First-principles data

When U2MnCo3Si4 (space group P-4m2) is calculated with r²SCAN, the field gradient Vzz (Mn) is -2.94 ×10²¹ V/m², the field gradient's asymmetry (Mn) is 0.08, the quadrupole coupling size (Mn) is 23.5 MHz and the highest NQR line (Mn) is 7.04 MHz.
We ran r²SCAN on Sc2H (space group Pna21) and found that its field gradient Vzz (H) is -0.19 ×10²¹ V/m², its field gradient's asymmetry (H) is 0.13, its quadrupole coupling size (H) is 0.013 MHz and its highest NQR line (H) is 0.010 MHz.
We ran r²SCAN on Li4SBr2 (space group P4122) and found that its field gradient Vzz (S) is -1.89 ×10²¹ V/m², its field gradient's asymmetry (S) is 0.26, its quadrupole coupling size (S) is 3.17 MHz and its highest NQR line (S) is 1.60 MHz.
When NaLi2SbBr6 (space group R3) is calculated with r2SCAN+rVV10, the field gradient Vzz (Na) is 0.104 ×10²¹ V/m², the field gradient's asymmetry (Na) is 0.00, the quadrupole coupling size (Na) is 0.262 MHz, the highest NQR line (Na) is 0.131 MHz, the field gradient Vzz (Sb) is -1.30 ×10²¹ V/m² and the field gradient's asymmetry (Sb) is 0.00.
When Hf3Zr3FeGa2 (space group P-62m) is calculated with r²SCAN, the field gradient Vzz (Hf) is -19.5 ×10²¹ V/m², the field gradient's asymmetry (Hf) is 0.44, the quadrupole coupling size (Hf) is 1592 MHz, the highest NQR line (Hf) is 334 MHz, the field gradient Vzz (Zr) is 2.08 ×10²¹ V/m² and the field gradient's asymmetry (Zr) is 0.36.
When BaRhGa2 (space group Pmmn) is calculated with r²SCAN, the field gradient Vzz (Ba) is 10.6 ×10²¹ V/m², the field gradient's asymmetry (Ba) is 0.90, the quadrupole coupling size (Ba) is 60.6 MHz, the highest NQR line (Ba) is 34.1 MHz, the field gradient Vzz (Rh) is 2.82 ×10²¹ V/m² and the field gradient's asymmetry (Rh) is 0.77.
We ran r²SCAN on VAgGa (space group P21/m) and found that its field gradient Vzz (Ga) is -5.25 ×10²¹ V/m², its field gradient's asymmetry (Ga) is 0.80, its quadrupole coupling size (Ga) is 21.7 MHz and its highest NQR line (Ga) is 12.0 MHz.
When Fe3Co4Ga (space group P4/mmm) is calculated with r²SCAN, the field gradient Vzz (Co) is 0.08 ×10²¹ V/m², the field gradient's asymmetry (Co) is 0.06, the quadrupole coupling size (Co) is 0.770 MHz, the highest NQR line (Co) is 0.165 MHz, the field gradient Vzz (Ga) is 0.28 ×10²¹ V/m² and the field gradient's asymmetry (Ga) is 0.00.
We ran r²SCAN on Sc2HfZnN (space group P4/mmm) and found that its field gradient Vzz (Sc) is -7.13 ×10²¹ V/m², its field gradient's asymmetry (Sc) is 0.27, its quadrupole coupling size (Sc) is 37.9 MHz, its highest NQR line (Sc) is 8.07 MHz, its field gradient Vzz (Hf) is -43.7 ×10²¹ V/m² and its field gradient's asymmetry (Hf) is 0.00.
We ran r²SCAN on LaYPd4Ga2 (space group P-6m2) and found that its field gradient Vzz (Ga) is 10.1 ×10²¹ V/m², its field gradient's asymmetry (Ga) is 0.00, its quadrupole coupling size (Ga) is 41.8 MHz and its highest NQR line (Ga) is 20.9 MHz.
We ran r²SCAN on Ti5Al2Sn (space group I4/mcm) and found that its field gradient Vzz (Al) is -1.85 ×10²¹ V/m², its field gradient's asymmetry (Al) is 0.39, its quadrupole coupling size (Al) is 6.56 MHz, its highest NQR line (Al) is 1.92 MHz, its field gradient Vzz (Sn) is 2.09 ×10²¹ V/m² and its field gradient's asymmetry (Sn) is 0.41.
We ran r2SCAN+rVV10 on nitrosyl fluoride (NOF) (space group P212121) and found that its field gradient Vzz (N) is -12.7 ×10²¹ V/m², its field gradient's asymmetry (N) is 0.11, its quadrupole coupling size (N) is 6.27 MHz, its highest NQR line (N) is 4.87 MHz, its field gradient Vzz (O) is -10.8 ×10²¹ V/m² and its field gradient's asymmetry (O) is 0.80.
When RbBa3BiO6 (space group R-3c) is calculated with r²SCAN, the field gradient Vzz (O) is 9.96 ×10²¹ V/m², the field gradient's asymmetry (O) is 0.18, the quadrupole coupling size (O) is 6.17 MHz and the highest NQR line (O) is 1.84 MHz.
When Yb2GaPO6 (space group I4/m) is calculated with r²SCAN, the field gradient Vzz (Ga) is 1.66 ×10²¹ V/m², the field gradient's asymmetry (Ga) is 0.00, the quadrupole coupling size (Ga) is 6.85 MHz, the highest NQR line (Ga) is 3.42 MHz, the field gradient Vzz (P) is 0.58 ×10²¹ V/m² and the field gradient's asymmetry (P) is 0.00.
We ran r²SCAN on YZn3 (space group Pnma) and found that its field gradient Vzz (Y) is 2.71 ×10²¹ V/m² and its field gradient's asymmetry (Y) is 0.20.
We ran r2SCAN+rVV10 on K2AgCl4 (space group P4/mmm) and found that its field gradient Vzz (Cl) is 14.6 ×10²¹ V/m², its field gradient's asymmetry (Cl) is 0.08, its quadrupole coupling size (Cl) is 28.9 MHz and its highest NQR line (Cl) is 14.5 MHz.
When ScMgNiRh (space group P4mm) is calculated with r²SCAN, the field gradient Vzz (Rh) is -0.83 ×10²¹ V/m² and the field gradient's asymmetry (Rh) is 0.00.
When Ca6EuO(PO4)4 (space group R-3m) is calculated with r²SCAN, the field gradient Vzz (Ca) is 2.62 ×10²¹ V/m², the field gradient's asymmetry (Ca) is 0.49, the quadrupole coupling size (Ca) is 2.59 MHz, the highest NQR line (Ca) is 0.541 MHz, the field gradient Vzz (Eu) is 15.1 ×10²¹ V/m² and the field gradient's asymmetry (Eu) is 0.00.
We ran r2SCAN+rVV10 on TlBiZn2Cl8 (space group R-3) and found that its field gradient Vzz (Tl) is 2.87 ×10²¹ V/m², its field gradient's asymmetry (Tl) is 0.00, its field gradient Vzz (Bi) is -1.30 ×10²¹ V/m², its field gradient's asymmetry (Bi) is 0.00, its quadrupole coupling size (Bi) is 13.3 MHz and its highest NQR line (Bi) is 2.22 MHz.
We ran r2SCAN+rVV10 on CoVSe4 (space group Cm) and found that its field gradient Vzz (Co) is 1.07 ×10²¹ V/m², its field gradient's asymmetry (Co) is 0.54, its quadrupole coupling size (Co) is 10.9 MHz, its highest NQR line (Co) is 2.26 MHz, its field gradient Vzz (V) is -4.57 ×10²¹ V/m² and its field gradient's asymmetry (V) is 0.73.
We ran r²SCAN on La2Rh4ZnSn3 (space group P-4m2) and found that its field gradient Vzz (La) is -3.37 ×10²¹ V/m², its field gradient's asymmetry (La) is 0.45, its quadrupole coupling size (La) is 16.8 MHz, its highest NQR line (La) is 3.52 MHz, its field gradient Vzz (Zn) is 2.13 ×10²¹ V/m² and its field gradient's asymmetry (Zn) is 0.00.
We ran r²SCAN on ZrSnSi2O7 (space group C2) and found that its field gradient Vzz (Si) is 1.72 ×10²¹ V/m² and its field gradient's asymmetry (Si) is 0.49.
When C14H17Cl3CuN2O2 (space group P-1) is calculated with r2SCAN+rVV10, the field gradient Vzz (Cu) is -4.66 ×10²¹ V/m², the field gradient's asymmetry (Cu) is 0.30, the quadrupole coupling size (Cu) is 24.8 MHz and the highest NQR line (Cu) is 12.6 MHz.
We ran r²SCAN on Y6PN2S3 (space group C2/m) and found that its field gradient Vzz (P) is -0.69 ×10²¹ V/m², its field gradient's asymmetry (P) is 0.54, its field gradient Vzz (N) is -0.69 ×10²¹ V/m², its field gradient's asymmetry (N) is 0.17, its quadrupole coupling size (N) is 0.342 MHz and its highest NQR line (N) is 0.271 MHz.